optB88-vdW run on MgScB4 in Immm finished: cell volume per atom = 9.9 Å³ per atom
PBEsol run on YInSi2O7 in C2 finished: hole conductivity effective mass (directional harmonic mean) = 2.567 m₀